First-principles data

At the HSE06 level, a Ge atom (bonded to 4 O at 1.71 to 1.85 Å; 2.3 Å from the defect's centre; 3.3 Å into the amorphous GeO2 from the interface) at interstitial H (charge +1; 1.7 Å into the amorphous GeO2 from the interface) in a stack of GeO2/Ge(001) interface (remark: one small model of the interface) shows a ground-state intrinsic atomic orbital charge q_IAO of Ge of 1.67 e.